Simulation summary

- HfO2/SiO2 on Si(001), O atom (bonded to 2 Si at 1.60 to 1.61 Å with an angle of 135°; 4.0 Å from the defect's centre; 2.3 Å into the amorphous SiO2 from the SiO2/HfO2 interface nearest the channel's lower face) at an O vacancy (charge 0; 2.5 Å into the amorphous SiO2 from the Si/SiO2 interface at the channel's lower face) in a stack: HSE (remark: one small model of the interface; atoms move off their sites) intrinsic-atomic-orbital (IAO) charge of O (ground state) -0.94 e
- exchange reaction SiH3N(CH3)2(g) + SiF4(g) → SiH2FN(CH3)2(g) + SiHF3(g): ωB97X-D3(BJ) Si-F distance (new bond in the first product) 1.61 Å, Si-F Mayer bond order (new bond in the first product) 1.07, Hirshfeld charge on the Si in the first product 0.43 e, Si-H distance (new bond in the second product) 1.46 Å, Si-H Mayer bond order (new bond in the second product) 0.97, Hirshfeld charge on the Si in the second product 0.61 e
- a-In-Ga-Zn-O (In:Ga:Zn = 5:1:6) containing an H_i defect, EF − E_CBM = 0, Δμ = 0 with respect to ½H2: HSE (remark: a learned potential made the glass; not checked against measurements) standard deviation over sites of the formation energy (charge +1) 0.20 eV
- the intermediate in the aqueous cleavage of the Si-N bond of Si(SiH3)3-NHSiH3 (a cluster model of silicon-rich nitride) by acid hydrolysis with H3O⁺, 3 further explicit waters, etchant at 1 mol/L, associative path; at this point: adduct: B3LYP-D4/C-PCM Si-N distance (bond to the leaving group) 2.112 Å, Si-O distance (new bond) 2.057 Å, angle between the new bond and the bond to the leaving group 178 degrees
- amorphous 2:3:1 indium-gallium-zinc oxide, O atom (neighbours Ga at 1.86 Å (which has 4 O), Ga at 1.90 Å (4 O), Ga at 2.09 Å (5 O)), pristine, quenched model 7, 1 eV broadening, energies calibrated against the measured ZnO peak: LAK with a full core hole on r²SCAN geometries (remark: not checked against measurements; a learned potential made the glass) peak cross-section of the O K-edge absorption (1st of 3 peaks) 1.54 Mb, peak cross-section of the O K-edge absorption (2nd of 3 peaks) 0.82 Mb, peak cross-section of the O K-edge absorption (3rd of 3 peaks) 0.49 Mb
- copper (Fm-3m), ordered substitutional alloy with Rh occupying 1/16 of the Cu sites, neutral Im-3m Cu15Rh cell, [110] uniaxial tensile loading, all other stresses relaxed to zero: r²SCAN (remark: not checked against measurements; earlier instabilities weren't tested) ideal tensile strength (first peak of the true stress) 5.73 GPa, engineering tensile strain at the peak stress 7.5 %, change in the ideal tensile strength from the pure host's 5.4 %
- cubic magnesium monoxide (Fm-3m), B_O: DD-RSH-CAM emission peak if radiative (electron capture at charge +4) 3.49 eV, emission width at 300 K (electron capture at charge +4) 0.75 eV
- tetragonal tantalum trialuminide (I4/mmm), D022 structure, uniaxial tension along [001] at a constant hydrostatic tension of 2 GPa, all other stress components relaxed, stress and strain measured from the hydrostatic state: RPBE (remark: not checked against measurements; in r2SCAN an instability sets in before the peak) ideal tensile strength (first peak of the true stress) 26.0 GPa, engineering tensile strain at the peak stress 22.5 %
- formation of SiF3(OSbH2) and H2O from SiF3(SbH2) and H2O2 in aqueous solution, purely implicit solvation in pure water, undissociated molecules at 1 M: ωB97M-V/C-PCM//B3LYP-D4 (remark: checked against only a few measurements) Gibbs energy of reaction at 25 °C -426.8 kJ/mol
- gaseous Pt(acac), name: (acetylacetonato)platinum: G0W0@ωB97X-D3(BJ)//ωB97X-D3(BJ) (remark: not checked against measurements) binding energy of occupied level 19 (counted from the highest, with levels of like energy grouped) 14.7 eV, binding energy of occupied level 20 (counted from the highest, with levels of like energy grouped) 14.8 eV, binding energy of occupied level 21 (counted from the highest, with levels of like energy grouped) 15.2 eV, binding energy of occupied level 22 (counted from the highest, with levels of like energy grouped) 16.2 eV, binding energy of occupied level 23 (counted from the highest, with levels of like energy grouped) 16.7 eV, binding energy of occupied level 24 (counted from the highest, with levels of like energy grouped) 17.8 eV
- amorphous In-Ga-Zn oxide (In:Ga:Zn = 2:1:3), random O atom, defect-free: r²SCAN with half a core hole (remark: such values missed their lab check; a learned potential made the glass) onset of the O K-edge absorption (where the cross-section reaches 0.25 Mb, with 1 eV broadening, calibrated to ZnO's measured peak, mean over the 5 sites where it's bonded to 2 In, 1 Ga and 1 Zn) 532.04 eV, onset of the O K-edge absorption (where the cross-section reaches 0.25 Mb, with 1 eV broadening, calibrated to ZnO's measured peak, mean over the 8 sites where it's bonded to 2 In and 2 Zn) 531.52 eV, onset of the O K-edge absorption (where the cross-section reaches 0.25 Mb, with 1 eV broadening, calibrated to ZnO's measured peak, mean over the 6 sites where it's bonded to 3 In and 1 Zn) 531.56 eV, onset of the O K-edge absorption (where the cross-section reaches 0.25 Mb, with 1 eV broadening, calibrated to ZnO's measured peak, mean over the 4 sites where it's bonded to 1 In, 1 Ga and 1 Zn) 531.82 eV, onset of the O K-edge absorption (where the cross-section reaches 0.25 Mb, with 1 eV broadening, calibrated to ZnO's measured peak, mean over the 11 sites where it's bonded to 1 In, 1 Ga and 2 Zn) 532.33 eV, onset of the O K-edge absorption (where the cross-section reaches 0.25 Mb, with 1 eV broadening, calibrated to ZnO's measured peak, mean over the 4 sites where it's bonded to 1 In and 3 Zn) 531.70 eV
- Al3Sc(111)/O-terminated α-quartz SiO2(0001) coincidence interface with Ni substituted on Al sites, solute coverage 1 atom per 0.87 nm², 3:4 coincidence cell, 30° rotation, SiO2 strained 1.7% and 1.7%: RPBE (remark: not checked against measurements; an idealized interface, with no sites tried inside the SiO2; the partner has distorted; a lower structure may exist; the solute relaxes over 1 Å off that site) segregation energy from a substitutional site in bulk Al3Sc (negative if bound) (most stable site) -1.12 eV